Calculated properties

LAK on r²SCAN geometries run on amorphous InGaZnO4 cooled from the melt at 3 K/ps, O atom (bonded to 1 In and 2 Ga; 3.71 Å from the defect) at interstitial H (charge -1; as a hydroxyl; nearest metals Ga at 2.4 Å, In at 2.5 Å, Zn at 2.6 Å, In at 2.6 Å and Ga at 3.5 Å) (remark: such values missed their lab check; a learned potential made the glass; metals trap two of the electrons, and in HSE06 such forms are almost never as stable as charge +1; includes a lasting rearrangement of the glass) finished: ¹⁷O C_Q = 5.63 MHz
r²SCAN with semicore states run on amorphous In-Ga-Zn-O (In:Ga:Zn = 3:2:1), O atom (bonded to 2 Ga and 1 Zn at 1.85 to 1.97 Å), quenched structure 1, no defects (remark: such values missed their lab check; a learned potential made the glass) finished: ¹⁷O C_Q = 3.71 MHz
LAK on r²SCAN geometries run on amorphous In-Ga oxide (In:Ga = 3:1), O atom (bonded to 3 In; 3.63 Å from the defect) at an O vacancy holding one H (charge -1; as H on metal; the missing O was bonded to 3 In and 1 Ga; nearest metals In at 2.0 Å, Ga at 2.1 Å, In at 2.5 Å, In at 3.3 Å and In at 3.6 Å) (remark: such values missed their lab check; a learned potential made the glass; it may ionize in a larger cell; metals trap two of the electrons, and in HSE06 such forms are almost never as stable as charge +1; includes a lasting rearrangement of the glass) finished: ¹⁷O C_Q = 4.61 MHz
HSE06 on r²SCAN geometries run on amorphous In-Ga-Zn-O (In:Ga:Zn = 4:2:3), O atom (bonded to 2 In, 1 Ga and 1 Zn; 2.79 Å from the defect) at an O vacancy holding two H (charge +2; as one H on metal and a hydroxyl; the missing O was bonded to 4 In; nearest metals In at 2.1 Å, In at 2.3 Å, In at 2.6 Å, In at 2.6 Å and In at 3.3 Å) (remark: such values missed their lab check; a learned potential made the glass; the sign means little, as η is near 1) finished: ¹⁷O C_Q = -2.59 MHz
r²SCAN with semicore states run on amorphous In-Ga-Zn-O (In:Ga:Zn = 1:2:1), O atom (bonded to 2 Ga and 1 Zn at 1.84 to 1.95 Å), quenched structure 1, no defects (remark: such values missed their lab check; a learned potential made the glass) finished: ¹⁷O C_Q = 4.99 MHz
LAK on r²SCAN geometries run on amorphous In-Ga-Zn-O (In:Ga:Zn = 1:1:2), O atom (bonded to 2 Ga and 1 Zn; 2.99 Å from the defect) at interstitial H (charge +1; as a hydroxyl; nearest metals Zn at 2.3 Å, Ga at 2.4 Å, Ga at 2.7 Å, Zn at 2.9 Å and Zn at 3.1 Å) (remark: such values missed their lab check; a learned potential made the glass; includes a lasting rearrangement of the glass) finished: ¹⁷O C_Q = 4.36 MHz
DFT (r2SCAN) run on amorphous In-Ga-Zn-O (In:Ga:Zn = 3:1:2), O atom (neighbours Ga at 1.87 Å (which has 4 O), Zn at 1.98 Å (4 O), Zn at 1.99 Å (4 O), In at 2.54 Å (4 O); 3.35 Å from the defect) at an O vacancy (charge 0; the missing O was bonded to 2 In and 1 Ga; nearest metals Ga at 1.5 Å, In at 1.8 Å, In at 2.5 Å, Ga at 3.4 Å and Zn at 3.5 Å) (remark: such values missed their lab check; a learned potential made the glass; the sign means little, as η is near 1) finished: ¹⁷O C_Q = -2.55 MHz, asymmetry parameter η of the electric field gradient tensor = 0.98
LAK on r²SCAN geometries run on amorphous In-Ga mixed oxide with a molar In-to-Ga ratio of 1:5, O atom (bonded to 3 Ga; 3.76 Å from the defect) at interstitial H (charge -1; as a hydroxyl; nearest metals Ga at 2.4 Å, Ga at 2.7 Å, In at 2.7 Å, Ga at 2.9 Å and Ga at 3.6 Å) (remark: such values missed their lab check; a learned potential made the glass; metals trap two of the electrons, and in HSE06 such forms are almost never as stable as charge +1; includes a lasting rearrangement of the glass) finished: ¹⁷O C_Q = 4.61 MHz